formula  symmetry  theory  result  experiment
tetragonal perovskite TiBaO₃  -  r2SCAN  optical dielectric constant calculated with r2SCAN 5.45  electronic permittivity 5.8 (from n squared)
Li2ZnSnS4  Pc  r2SCAN  a-axis lattice thermal conductivity at 300 K (r2SCAN, phonon BTE) 8.81 W/mK; lattice thermal cond. κ_latt ∥ b (T = 300 K, r2SCAN, Boltzmann eq.) 7.70 W/mK; c-axis κ_lat at 300 K from first-principles Boltzmann transport (r²SCAN) 7.84 W/mK; phonon mean free path at 50% cumulative lattice thermal conductivity at 300 K (BTE, r2SCAN) 115.7 nm; κL (avg., isotopically pure, 300 K, r2SCAN-BTE) 8.06 W/mK; 4ph scattering rate Γ_4ph normalised by the total rate for heat-carrying modes at 300 K (BTE with r2SCAN force constants) 10.9 %  -